DFT results

At the transition-state theory with Eckart tunneling on ωB97M-V//ωB97X-D3(BJ) level, the gas-phase ligand exchange TiF4 + SiH2Cl2 → TiClF3 + SiH2ClF (remark: not checked against measurements) shows a log10 k_HPL at 100 °C (k in cm³/molecule/s) of -23.2, a log10 k_HPL at 200 °C (k in cm³/molecule/s) of -21.3, a log10 k_HPL at 300 °C (k in cm³/molecule/s) of -20.0 and a log10 k_HPL at 400 °C (k in cm³/molecule/s) of -19.1.
At the r2SCAN+rVV10 level, a 3-atom Cu cluster on bare α-MoO3(010) (lowest heaped or upright form) shows a minimum intra-cluster Cu-Cu bond length of 2.28 Å, a shortest distance to a surface O atom of 1.93 Å, a Σq_Bader over the cluster atoms of 1.20 e, a μ_spin(cluster), Hirshfeld of 0.0 μB and a cluster–substrate binding energy excluding the relaxation of the detached cluster (positive = bound) of 4.73 eV.
At the scalar-relativistic r2SCAN level, an isolated pair of neutral Fe and Hf atoms (lowest electronic state found, the interaction energy over the bare nuclei's repulsion) (remark: not checked against measurements) shows a screening function Φ(R = 0.7 Å) of 0.0172, a screening function Φ(R = 0.8 Å) of 0.0108 and a screening function Φ(R = 0.9 Å) of 0.00683.
At the HSE06 on r2SCAN geometries level, an O atom (bonded to 1 In and 3 Zn; 3.43 Å from the defect) at an O vacancy (charge +2; the missing O was bonded to 4 Zn; nearest metals Zn at 2.2 Å, Zn at 2.3 Å, Zn at 2.5 Å, Zn at 2.6 Å and Zn at 2.7 Å) in amorphous multicomponent oxide with In, Ga and Zn cations in a mole ratio of 1:3:6 (remark: such values missed their lab check; a learned potential made the glass) shows a ¹⁷O quadrupole coupling C_Q (eQV_zz/h) of -3.60 MHz.
According to CCSD(T)//ωB97X-D3(BJ), the gas-phase electron-impact dissociative ionization RuCl + e⁻ → Ru⁺ + Cl + 2e⁻ (remark: not checked against measurements; an atom's spin-orbit lowering may be too small) has a minimum energy thermochemically required for the reaction at 0 K of 10.85 eV.
According to r²SCAN, Li substituted at the W position in non-crystalline W2N (mean over sites) (remark: not checked against measurements; a learned potential made the glass) has a substitution energy relative to bulk Li and bulk W of 0.46 eV.
According to r²SCAN, an O atom (bonded to 1 In and 2 Zn; 3.08 Å from the defect) at an O vacancy holding one H (charge -1; as H on metal; the missing O was bonded to 1 In and 2 Ga; nearest metals Ga at 1.6 Å, Ga at 1.8 Å, In at 2.3 Å, Zn at 3.2 Å and Zn at 3.2 Å) in underdense amorphous InGaZnO4 of density 4.75 g/cm³ (remark: such values missed their lab check; a learned potential made the glass; metals trap two of the electrons, and in HSE06 such forms are almost never as stable as charge +1) has a ¹⁷O quadrupole coupling C_Q (eQV_zz/h) of 3.89 MHz and an asymmetry ηQ of the quadrupole coupling tensor of 0.68.
According to r²SCAN, O-deficient, Sc-doped monoclinic Hf0.5Zr0.5O2 (P21/c), 6.25% of cation sites holding Sc and 1.56% of O sites empty for charge neutrality (clamped to the polar phase's (111) plane at 0% biaxial strain, in its own lowest orientation, one quasi-random Hf15Zr15Sc2O63 cell) (remark: not checked against measurements; the monoclinic phase is strongly distorted) has an average clamped static dielectric constant of 25.9, a low-frequency clamped dielectric constant normal to the film, long axis at about 55° and twofold axis at about 55° to the normal, normal within its acute angle of 23.1, a mean electronic dielectric constant of 4.65, a lowest principal static dielectric constant at constant strain of 16.7, an intermediate principal component of the static permittivity tensor (clamped) of 24.1 and a largest eigenvalue of the static dielectric tensor at fixed strain of 36.8.
According to PBEsol with a finer k-mesh on r2SCAN+rVV10 geometries, a short-circuited Pt(111)/wurtzite GaN(0001)/Pt(111) capacitor (8 cation planes thick, fcc Pt strained to fit the film, abrupt single-domain model) (remark: the same calculation in r2SCAN+rVV10 missed its lab check; includes any change in the interface's bonding) has a change in electron barrier height on polarisation reversal (pointing away from the electrode minus towards it) of -0.08 eV.
At the r2SCAN+rVV10 level, polar orthorhombic (Pca21) Hf0.5Zr0.5O2 ((111) film at +2% biaxial strain, one quasi-random Hf16Zr16O64 cell, uniform polarization reversal through the tetragonal structure) shows a transition-state cell volume normalized per cation site of 34.06 Å3 and a calculated band gap Eg (at the transition state) of 4.8 eV.
According to HSE06, the As_C–Va_C pair in carbon [Fd-3m, cubic] (charge +1, spin 1, about D3d symmetry) (remark: such values missed their lab check; not corrected for spin contamination) has a DSS of 966 MHz and a magnitude of the zero-field splitting parameter E (spin-spin contribution only) of 0.00 MHz.
At the LDA level, La-doped tetragonal (P42/nmc) HfO2 with La on 12.5% of cation sites and compensating vacancies on 3.12% of O sites (clamped to the polar phase's (001) plane at -2% biaxial strain, in its own lowest orientation, one quasi-random Hf28La4O62 cell) (remark: not checked against measurements; the tetragonal cell is distorted, and is tetragonal only on average) shows a mean electronic dielectric constant of 5.13.
At the transition-state theory on HSE06-D3(BJ)//r2SCAN+rVV10 level, tetrakis(dimethylamido)hafnium adsorbed on a full inhibitor layer of benzotriazole (bound by benzotriazole + OH* → C6H4N3* + H2O; 2.1 per nm²) on amorphous SiO2 with 4.1 OH/nm² (1.45 nm² cell, gas at 10 Pa) (remark: not checked against measurements; one patch of a glass that a learned potential made; the slab has a lower form; with estimated vibrations) shows a log10 θ_mol,eq (fractional, non-reactive) at 250 °C of -7.0.
At the PBE0-D3(BJ)//ωB97X-D3(BJ) level, the gas-phase dissociation IrCl2(NH2) → IrCl(NH2) + Cl (remark: not checked against measurements; includes a large, rough spin-orbit shift; a ground state's spin is unsure) shows a dissociation energy at 0 K of 3.25 eV.
At the r2SCAN+rVV10 level, Ga/Nb co-substituted Pca2₁ ZrO2 (Ga on 3.12% of cation sites, Nb on 3.12% of cation sites) (stress-free, one quasi-random Zr30GaNbO64 cell, uniform polarization reversal with oxygen crossing the cation planes, through Pbcm) shows a transition-state cell volume normalized per cation site of 32.83 Å3 and a calculated band gap Eg (at the transition state) of 3.7 eV.
According to CCSD(T)//ωB97X-D3(BJ), the gas-phase EI fragmentation InCl(PH3) + e⁻ → [In(PH3)]⁺ + Cl + 2e⁻ (remark: not checked against measurements) has a minimum energy thermochemically required for the reaction at 0 K of 9.65 eV.
According to LDA on r2SCAN+rVV10 geometries, a free-standing (110) film of 2 cation layers cut from tetragonal (P42/nmc) ZrO2 (indexed on a 3.6 × 3.6 × 5.2 Å cell, with 2 × (O replaced by 2 F) on each face per 26 Å² cell) (remark: not checked against measurements; the film left that phase as it relaxed, and what it became depends on the search; the bare film was held to its symmetry) has a ΔE_rxn per O exchanged for 2 F (clean-slab reference, HF consumed, H2O formed, negative if favored) of -3.592 eV.
According to ωB97M-V//ωB97X-D3(BJ), the gas-phase dissociative ionization e⁻ + Hf(OMe)4(CO) → Hf(OMe)4⁺ + CO + 2 e⁻ (remark: not checked against measurements) has a minimum energy thermochemically required for the reaction at 0 K of 9.22 eV.
According to ωB97M-V//r2SCAN+rVV10, the reaction GeH4(g) + Cl* → H* + GeH3Cl(g) (exchange with a surface group; the two bonds swap partners) at a surface Si atom on Cl-covered Si(110) (1.25 nm² cell) (remark: not checked against measurements; includes the strain of a crowded layer) has an adsorption energy prior to reaction, negative for binding of -0.20 eV, a ΔE_rxn from the separated reactants to the separated products of -0.18 eV, an energy of the adsorbed products relative to the separated reactants, before desorption of -0.49 eV and an energy of desorption of the gaseous product of 0.31 eV.
At the rev-vdW-DF2 level, the reaction CH3C(C)C(CH3)O* → CH3C(C)C(CH2)O* + H* on Ru(0001) shows a TS C···H distance (bond cleavage) of 1.44 Å, a modulus of the imaginary harmonic frequency of the transition structure on a rigid slab of 812 1/cm, a transition-state net Bader charge of the adsorbate of -0.97 e and a change in forward activation energy on including zero-point energy of -0.17 eV.
According to scalar-relativistic LDA, a single gas-phase pair of neutral Xe and Bi atoms (lowest electronic state found, relative to the separate atoms) (remark: not checked against measurements; lacks spin-orbit coupling, which matters here) has an interatomic potential energy U(r) at r = 3.25 Å of 0.122 eV, an interatomic potential energy U(r) at r = 3.5 Å of -0.015 eV, an interatomic potential energy U(r) at r = 3.75 Å of -0.062 eV and an interatomic potential energy U(r) at r = 4 Å of -0.069 eV.
At the r2SCAN+rVV10 level, 3-hexyne adsorbed on bare Mo(110) (coverage 0.89 per nm², intact) shows a net charge of the adsorbed species by Bader partitioning of -1.14 e and a ΔWF on adsorption of -0.81 eV.
According to r2SCAN on r2SCAN+rVV10 geometries, the reaction Al-O + NH3 → Al-NH2 + H-O of one molecule with one Al-O bond in non-crystalline Al2O3 (at one 1.91 Å bond picked as typical, with the attacked Al bonded to 5 O, and the leaving O to 4 Al at angles of 91°, 92° and 156° to the bond) (remark: barely checked against measurements; a learned potential made the glass; other bonds change too; probably about 0.2 eV too low, to judge by coupled cluster on molecules; the search is unsure in glasses with a metal; the attacked bond doesn't fully break) has an energy of the transition state with respect to the separated reactants (free molecule and glass) of 2.65 eV.
According to HSE06 ΔSCF, a Si atom (bonded to 2 O at 1.67 to 2.00 Å and 1 Si at 2.58 Å; 3.3 Å from the defect's centre; 2.6 Å into the amorphous SiO2 from the interface) at interstitial Hf (charge -2; 1.1 Å into the amorphous SiO2 from the interface) in a stack of (001)-oriented monoclinic HfO2 on amorphous SiO2 (remark: atoms' shifts narrowly missed their lab check; one small model of the interface; includes a wider rearrangement of the stack; atoms move off their sites; the frozen core made Si's shifts 12% too large in test molecules) has a XPS binding-energy shift of Si 2p from the same atom's defect-free value of -4.72 eV.
At the r2SCAN-D4/SMD//B3LYP-D4 level, the aqueous cleavage of the Si-N bond of Si(NHSiH3)2(OH)-NHSiH3 (a cluster model of silicon nitride) by H2PO4⁻ (3 further explicit waters, etchant at 1 mol/L, a second alternative to the lowest path found, associative path) (remark: this method missed its lab check; ωB97M-V's Si-N barriers are far below those from measured etch rates) shows a ΔG‡ at 25 °C (maximum rise in G from the reactants or any prior minimum) of 59.5 kJ/mol.
According to r²SCAN, NiAs-type CuSn [P63/mmc, hexagonal] has a lattice constant a of 4.1367 Å and a unit-cell parameter c of 5.0155 Å. In experiments on CuSn (P63/mmc), a = 4.198, c = 5.096 Å (NiAs type).
At the PBE0-D3(BJ)//ωB97X-D3(BJ) level, the gas-phase dissociative ionization e⁻ + SiMe(NH2)3 → Si(NH2)3⁺ + CH3 + 2 e⁻ (remark: not checked against measurements) shows a minimum energy thermochemically required for the reaction at 0 K of 9.27 eV.
According to scalar-relativistic MP2, a single gas-phase pair of neutral C and In atoms (lowest electronic state found, classical scattering by the repulsive part of the potential, by centre-of-mass energy) (remark: not checked against measurements) has a momentum transfer cross-section σmt at a collision energy of 100 eV of 2.67 Å², a momentum transfer cross-section σmt at a collision energy of 300 eV of 1.53 Å², a momentum transfer cross-section σmt at a collision energy of 1000 eV of 0.748 Å² and a momentum transfer cross-section σmt at a collision energy of 3000 eV of 0.325 Å².
At the HSE06 level, F on O's site in a stack of amorphous HfO2 between TiN(001) electrodes (4.5 Å from the electrode's outer plane at interface 1, in the amorphous HfO2, at a site bonded to 3 Hf, 8.6×10¹³ per cm²) (remark: one site in one model; includes a wider rearrangement of the stack; far spins add noise; not checked against measurements) shows an E^f at EF of the metal electrode, vs. F2 and O2 molecules of -0.68 eV.
At the ωB97M-V//ωB97X-D3(BJ) level, gaseous WOCl4(NHMe2) (name: tetrachloro(dimethylamine)oxotungsten) shows a proportion of Cl 3p character in the vertically ionised molecular orbital of 100 % and a r_rms of the orbital vacated on vertical ionisation of 2.4 Å.
According to rev-vdW-DF2, the reaction CH2C(N)CH2O* → CH2C(CH2)N* + O* on Cu(111) (remark: this method missed its lab check) has an activation barrier relative to the adsorbed reactant of 1.14 eV.
At the GGA-PBEsol level, random substitution of titanium by aluminum in titanium [P63/mmc, hexagonal] (3.1 per 100 lattice sites) shows a closest Al···Al contact of 2.79 Å, a smallest separation between any aluminum atom and its nearest titanium neighbour of 2.79 Å and a closest Ti···Ti contact of 2.78 Å.